Calculated properties

According to GGA-PBE, V3N2 in R-3 has a density of 6.02 g/cm3, an energy relative to competing phases of 106 meV/atom, a cohesion energy of 6.29 eV/atom and a density of states at the Fermi energy of 0.52 per eV per atom.
According to r²SCAN, LiClO4 in P-43m has a density of 2.62 g/cm3, an energy relative to competing phases of 159 meV/atom and a cohesion energy of 2.92 eV/atom. When LiClO4 (Pnma) is measured, the density is 2420 kg/m³.
At the GGA-PBE level, orthorhombic B$_{6}$Dy$_{2}$Ni$_{3}$ in No. 65 shows a density of 8.09 g/cm3, an energy relative to competing phases of 4 meV/atom and a density of states at the Fermi energy of 0.46 per eV per atom.
At the r2SCAN+D4 level, orthorhombic Bi$_{3}$Sb in No. 36 (spin polarization neglected) shows a density of 8.98 g/cm3 and a density of states at the Fermi energy of 0.135 per eV per atom.
According to r2SCAN+rVV10, rhombohedral Ac$_{3}$SbTe$_{3}$ in No. 161 has a density of 7.94 g/cm3, an energy relative to competing phases of -30 meV/atom and a cohesion energy of 4.95 eV/atom.
According to GGA-PBE, spinel zirconium(IV) nitride has a density of 5.70 g/cm3, an energy relative to competing phases of 37 meV/atom and a cohesion energy of 7.17 eV/atom. As measured, Zr3N4 (phase not stated) has a density of 5.9 g/cm³.
According to r2SCAN+rVV10, Bi2CdSe4 in C2/m has a density of 7.31 g/cm3, an energy relative to competing phases of 5 meV/atom and a cohesion energy of 2.98 eV/atom.
At the r²SCAN level, Na5Mn3P4 in P-42m shows a density of 2.83 g/cm3, an energy relative to competing phases of 87 meV/atom, a cohesion energy of 2.95 eV/atom and a density of states at the Fermi energy of 0.43 per eV per atom.
According to r2SCAN+rVV10, tetragonal KB$_{3}$O$_{5}$ (potassium triborate) in No. 113 has a density of 2.59 g/cm3, an energy relative to competing phases of 42 meV/atom and a cohesion energy of 6.37 eV/atom.
At the r²SCAN level, trigonal As$_{2}$Mn$_{2}$Sr in No. 164 shows a density of 4.97 g/cm3 and a cohesion energy of 3.73 eV/atom.
According to r2SCAN+U, Ca2LaFe3O8 in R-3m has a density of 4.48 g/cm3 and an energy relative to competing phases of 204 meV/atom.
At the r²SCAN level, rhombohedral Br$_{6}$Cs$_{2}$GeNi in No. 160 shows a density of 4.41 g/cm3, an energy relative to competing phases of 21 meV/atom and a cohesion energy of 3.03 eV/atom.
At the r2SCAN+rVV10 level, potassium titanium fluoride (KTiF₃) in I4/mcm shows a density of 3.33 g/cm3, an energy relative to competing phases of 108 meV/atom and a cohesion energy of 4.85 eV/atom.
According to GGA-PBE, orthorhombic B$_{4}$UW in No. 65 has a density of 12.27 g/cm3, an energy relative to competing phases of -6 meV/atom, a cohesion energy of 7.12 eV/atom and a density of states at the Fermi energy of 0.77 per eV per atom.
At the LAK level, KNaLiP in P21/m shows a density of 1.73 g/cm3.
At the r²SCAN level, ZrAg2Cd in Fm-3m shows a density of 9.19 g/cm3, an energy relative to competing phases of -3 meV/atom, a cohesion energy of 3.22 eV/atom and a density of states at the Fermi energy of 0.37 per eV per atom.
According to GGA-PBE, cesium sodium scandium arsenide (Cs₂NaScAs₂) in Ibam has a density of 3.89 g/cm3, an energy relative to competing phases of -77 meV/atom and a cohesion energy of 2.85 eV/atom.
At the r²SCAN level, triclinic BC$_{3}$Ca$_{2}$N$_{3}$ in No. 1 shows a density of 1.95 g/cm3, an energy relative to competing phases of 536 meV/atom and a cohesion energy of 5.66 eV/atom.
According to r2SCAN+rVV10, orthorhombic CClNPbS in No. 62 has a density of 4.88 g/cm3, an energy relative to competing phases of 173 meV/atom and a cohesion energy of 4.41 eV/atom.
At the r²SCAN level, alpha-hafnium nitride bromide shows a density of 6.86 g/cm3, an energy relative to competing phases of -151 meV/atom and a cohesion energy of 6.07 eV/atom.
At the r2SCAN+rVV10 level, cubic Cl$_{6}$CuK$_{2}$Sb in No. 225 shows a density of 3.01 g/cm3, an energy relative to competing phases of 56 meV/atom and a cohesion energy of 3.12 eV/atom.
At the r²SCAN level, triclinic BaCl$_{3}$O$_{3}$Re in No. 1 shows a density of 4.31 g/cm3, an energy relative to competing phases of 29 meV/atom and a cohesion energy of 4.75 eV/atom.
According to r²SCAN, hexagonal CaPbZn in No. 194 has a density of 6.62 g/cm3, a cohesion energy of 2.57 eV/atom and a density of states at the Fermi energy of 0.08 per eV per atom.
According to r2SCAN+rVV10, monoclinic Cs$_{3}$Pb$_{5}$PdTe in No. 11 (spin polarization neglected) has a density of 6.77 g/cm3, a cohesion energy of 3.00 eV/atom and a density of states at the Fermi energy of 0.20 per eV per atom.